DFT results

- Nb7Ni6 [R-3m], uniaxial strain ε = +1% along [1-100]: PBEsol theoretical energy gap 0.0 eV
- MgCd2Zn4Te7 [R3m], at 1 GPa: r2SCAN theoretical energy gap 1.4 eV
- Rh2O3(III)-type indium oxide: GW (G₀W₀@PBE) theoretical energy gap 2.0 eV [measured: In2O3 (bixbyite): band gap 2.9 eV (direct, dipole-forbidden)]
- RhNiAgAl3 [Amm2]: vdW-DF theoretical energy gap 0.0 eV
- CuBSSe [Cc], -0.8% biaxial strain in the (100) plane: HSE06 theoretical energy gap 2.4 eV
- anti-CdI2-type dititanium oxide [P-3m1], uniaxial strain ε = -2% along [1-100]: SCAN theoretical energy gap 0.0 eV
- C12H8AgN5O3 [C2]: HSE06+D3(BJ) theoretical energy gap 3.1 eV
- FeNb2TeS5 [Cm]: HSE06 theoretical energy gap 0.0 eV
- In3S4 [Fd-3m], uniaxial strain ε = +1% along [001]: LDA theoretical energy gap 0.0 eV
- In7GaSb5As3 [P3m1]: PBEsol+D3(BJ) theoretical energy gap 0.0 eV
- Au5NiP [P4/mmm]: PBEsol+DMFT theoretical energy gap 0.0 eV
- α-bismuth oxide [P2_1/c], (001)-plane biaxial strain: +3%: HSE06 theoretical energy gap 3.3 eV [measured: unstrained Bi2O3 (α, monoclinic, P21/c): band gap 2.8 eV]
- TaNb2MoS8 [P-6m2], +4.5% uniaxial strain along [1-100], other dimensions held: rev-vdW-DF2 theoretical energy gap 0.0 eV
- NaLa2Se3 [P-3m1]: vdW-DF3-opt2 theoretical energy gap 0.0 eV
- Ba2Sr4TiO8 [I4/mmm]: HLE16 theoretical energy gap 3.1 eV
- Cs2InBr5 [P4/mmm], on the lattice of Cs2InCl5: HSE06 theoretical energy gap 2.9 eV
- WCo4Al3 [I4/mmm]: WC theoretical energy gap 0.0 eV
- ScPb2TaO6 [P4/mmm], at 8 GPa: HSE06 theoretical energy gap 3.1 eV
- MgTaCo4Ga2 [P4/mmm], uniaxial strain ε = +1.5% along [110]: PBEsol+DMFT theoretical energy gap 0.0 eV
- C10H14N4NiO10 [P-1]: HSEsol theoretical energy gap 4.1 eV
- TiPt3S3Te4Se [Cm], +2.4% biaxial strain in the (100) plane: HSE06+D3(BJ) theoretical energy gap 0.0 eV
- PdZn8 [I4/mmm], in the PdAu8 lattice: PBEsol theoretical energy gap 0.0 eV
- Ru3Ga2B2 [Cmmm], +1.2% uniaxial strain along [001]: HSE06 theoretical energy gap 0.0 eV
- Ge5SiC4 [R3m]: MS-PBEl theoretical energy gap 0.0 eV
- Ti2MoGe2Si4 [C222], (100)-plane biaxial strain: -1.5%: r2SCAN theoretical energy gap 0.0 eV
- Fe2CoNi [P4/mmm], -4.5% biaxial strain in (110), no Poisson relaxation: PBEsol theoretical energy gap 0.0 eV
- SnPt2Se6 [C2/m]: HSEsol theoretical energy gap 0.9 eV
- ruthenium tetroxide (RuO4) [I-42m]: evGW0@r2SCAN theoretical energy gap 6.0 eV
- Ta2PtNiCu2Al2 [P-4m2]: r2SCAN theoretical energy gap 0.0 eV
- Sr4SbPBr2 [P2_1/m]: HSEsol theoretical energy gap 1.5 eV
- Hf2Zr2Se7Te [Cm], pressurized to 1.5 GPa: rVV10 theoretical energy gap 0.0 eV
- MgBe4SSe4 [R3m], (10-10)-plane biaxial strain: +1%: PBEsol theoretical energy gap 1.7 eV